capacitor stack at 0 V (film: wurtzite Al0.67Sc0.33N (0001), both electrodes: Co (0001)), 8-cation-layer film, minority cations ordered in zigzag chains, hcp-Co electrodes strained to the film lattice, monodomain model with sharp interfaces
functional: r2SCAN+rVV10
remark: not checked against measurements
lower principal strain of the electrode to fit the film (positive if tensile): -1.0 %
higher principal strain of the electrode to fit the film (positive if tensile): -0.5 %